| Compound | Symmetry | System | Method | Remark | Result |
|---|---|---|---|---|---|
| Ge3RhSr | I4mm | at 600 K | r²SCAN | metallic, and in good metals electrons carry most of the heat; by r2SCAN, their part is 26 W/(m K) at 300 K; the lattice part leaves out scattering by electrons, so may be too high | lattice thermal conductivity (a) 1.8 W/(m K); lattice thermal conductivity (b) 1.8 W/(m K); lattice thermal conductivity (c) 1.7 W/(m K) |
| Bi2O16Te2W3 | C2/c | at 300 K | r²SCAN | - | lattice thermal conductivity (a) 1.2 W/(m K); lattice thermal conductivity (b) 1.3 W/(m K); lattice thermal conductivity (c) 1.1 W/(m K) |
| Ca11Fe2N10 | Cm | at 600 K | r²SCAN | - | cubic forces at classical thermal displacements percent of harmonic 24; four phonon percent of heat carrying phonons scattering 11; tunnelling percent of conductivity 35 |
| As2Cl6O2 | P2_1/c | - | r²SCAN+rVV10 | - | rms displacement along one axis at 0 K (As) 0.045 Å; rms displacement along one axis at 0 K (O) 0.065 Å; rms displacement along one axis at 0 K (Cl) 0.070 Å |
| skippenite (Bi2Se2Te) | R-3m | - | r²SCAN+rVV10 | - | highest mode slope 3.1 cm-1/GPa; highest mode Gruneisen parameter 0.54; least Gruneisen parameter of modes from 50 cm-1 0.3; bulk modulus 30 GPa |
| Sc2TeO6 | P321 | at 300 K | r²SCAN | - | lattice thermal conductivity (a) 6.9 W/(m K); lattice thermal conductivity (b) 6.9 W/(m K); lattice thermal conductivity (c) 7.9 W/(m K) |
| tin(II) sulfide (SnS) | Cmc2_1 | - | r²SCAN | signs depend on the cell's orientation | second-harmonic coefficient (d33) 92.3 pm/V; second-harmonic coefficient (d31) 72.6 pm/V; second-harmonic coefficient (d32) -62.1 pm/V |
| CdMgSe2 | R3m | electron carriers | r²SCAN with spin–orbit coupling | - | Seebeck coefficient at 600 K (doping 1e+18 per cm³) -351 μV/K; Seebeck coefficient at 600 K (doping 1e+19 per cm³) -168 μV/K; Seebeck coefficient at 600 K (doping 1e+20 per cm³) -52 μV/K |
| F6FeSr2 | P2_1/c | at 300 K | r²SCAN+U | - | lattice thermal conductivity 1.6 W/(m K); isotopically pure lattice thermal conductivity 1.6 W/(m K); lattice thermal conductivity in 100 nm grains 1.4 W/(m K); lattice thermal diffusivity 0.65 mm²/s; isochoric heat capacity 2.46 MJ/(m³ K); heat capacity weighted anharmonic linewidth percent of frequency 5.0 |
| Na2AuSb | Cmcm | - | r²SCAN+rVV10 and r²SCAN | - | electron Frohlich coupling 0.458; electron polaron binding 8.0 meV; electron polaron mass 0.26 m_e; mean longitudinal polar phonon 17 meV |
| BBaCuNdO5 | P4bm | at 300 K | r²SCAN | - | frequency below which heat is carried in 100 nm grains (50%) 77 cm-1; frequency below which heat is carried in 100 nm grains (90%) 322 cm-1 |
| Ag2CdGeSeTe3 | Cm | valence-band holes | r²SCAN with spin–orbit coupling | The undoped crystal's own electrons and holes change the coefficient by 10 μV/K or more up to 10¹⁸ per cm³ at 300 K, up to 10¹⁹ at 600 K and up to 10²⁰ at 900 K, and the second set's often at heavier doping and lower temperature too. Those values, of which some even have their sign reversed, hang on the gap, and on giving electrons and holes the same relaxation time. r2SCAN usually makes a gap too narrow. HSE06 gives these bands a gap of 0.50 eV | Seebeck coefficient at 900 K (doping 1e+18 per cm³) -72 μV/K; Seebeck coefficient at 900 K (doping 1e+19 per cm³) 19 μV/K; Seebeck coefficient at 900 K (doping 1e+20 per cm³) 243 μV/K; Seebeck coefficient at 900 K (doping 1e+21 per cm³) 126 μV/K |
| C5H9NO2PbS | P2_1 | - | r²SCAN+rVV10 | - | mean on site force constant (N) 748 N/m; mean on site force constant (H) 232 N/m; mean on site force constant (Pb) 98 N/m; mean on site force constant (C) 773 N/m; mean on site force constant (O) 397 N/m; mean on site force constant (S) 169 N/m |
| Ba2TiSe2S2 | I4/mmm | - | HSE06 with spin–orbit coupling | - | undoped conductivity over relaxation time (a, 300 K) 0.0028 ×10¹⁸ per Ω m s; undoped conductivity over relaxation time (a, 600 K) 0.24 ×10¹⁸ per Ω m s; undoped conductivity over relaxation time (a, 900 K) 1.4 ×10¹⁸ per Ω m s; undoped conductivity over relaxation time (c, 300 K) 0.0018 ×10¹⁸ per Ω m s; undoped conductivity over relaxation time (c, 600 K) 0.12 ×10¹⁸ per Ω m s; undoped conductivity over relaxation time (c, 900 K) 0.50 ×10¹⁸ per Ω m s |
| As2BaMnO8 | C2/m | at 300 K | r²SCAN+U | - | frequency below which heat is carried in 100 nm grains (50%) 140 cm-1; frequency below which heat is carried in 100 nm grains (90%) 390 cm-1 |
| K4Ru(NO2)6 | R-3 | electrons | r²SCAN with spin–orbit coupling | The electrons are so heavy that they may hop rather than move in bands, which the calculation assumes | highest power factor over relaxation time (300 K) 5.7 ×10¹⁰ W/(m K² s); highest power factor over relaxation time (600 K) 5.1 ×10¹⁰ W/(m K² s); highest power factor over relaxation time (900 K) 3.9 ×10¹⁰ W/(m K² s) |